Calculated properties

Compound  System  Method  Remark  Decadic logarithm of the uptake rate ratio r(Mo(110))/r(HfO$_2$) at 150 °C  Decadic logarithm of the uptake rate ratio r(Mo(110))/r(HfO$_2$) at 250 °C
bare Mo(110) surface relative to amorphous HfO$_2$ with 6.7 OH nm⁻²  initial uptake of tetrakis(dimethylamido)hafnium after the inhibitor (dimethylamino)trimethylsilane (100 Pa; a layer with a one-molecule gap in each cell wherever it stays), precursor supplied at 10 Pa  transition-state theory on optB88-vdW//r2SCAN+rVV10 (no better than guessing on published processes)  r2SCAN+rVV10 missed its lab check on sticking probabilities; first steps on ideal surfaces, not a film's selectivity; one patch of a glass that a learned potential made; this approach missed its lab check on selectivity; uptake on HfO2 is rough; uptake on Mo(110) may be too high  0.0  0.1